{"compound": "SnS monolayer (SnS structure type)", "system": "at +2% strain along the armchair axis with the other axis held, uniform polarization reversal at fixed lattice", "method": "r2SCAN+rVV10", "remark": "not checked against measurements", "switching barrier E_b [meV per 4-atom cell]": 131.07}
{"compound": "SnS-type SnTe monolayer", "system": "at +4% strain along the zigzag axis with the other axis held, uniform polarization reversal at fixed lattice", "method": "r2SCAN", "remark": "not checked against measurements", "switching barrier E_b [meV per 4-atom cell]": 11.74}